Simulation summary

InK2O4Sc (space group No. 164), superlattice with a 1 + 1 repeat / SevenNet-0 (machine-learned potential) / Hill shear modulus: 47.10 GPa / Young's modulus (Voigt–Reuss–Hill average): 120.6 GPa / frequency of the highest optical mode at Γ in the computed cell: 538.4 cm⁻¹ / Poisson's ratio (Voigt–Reuss–Hill average): 0.280 / polycrystalline longitudinal elastic wave velocity v_l: 5.986 km s⁻¹ / S-wave velocity of the polycrystalline material: 3.309 km s⁻¹